Computed values

[r²SCAN] Ge (Fd-3m) with Te on 1.85% of the Ge sites (8.1×10²⁰ cm⁻³), periodic array of neutral dopants, at the undoped r2SCAN lattice, no spin-orbit coupling, conduction band edge taken at L (remark: the same calculation in HSE06 missed its lab check; the sampled k-points may miss some valleys): rise of the absorption edge (undoped host with as many electrons in jellium) = 0.633 eV, optical effective mass (undoped host with as many electrons in jellium) = 0.213 m_e, unscreened plasma energy (undoped host with as many electrons in jellium) = 3.24 eV